r2SCAN+rVV10 predicts that InSnTe₂ in R3̄m has an average volume per atom of 30.6 Å³ per atom.
r2SCAN+U predicts that MgMnF₄ in Cmmm has an average volume per atom of 12.0 Å³ per atom.
r2SCAN+U gives CuPd₃O₄ in P2/m an average volume per atom of 11.8 Å³ per atom.
HSE06 gives Al₄Si₃O₁₂ in C2/m an average volume per atom of 8.8 Å³ per atom.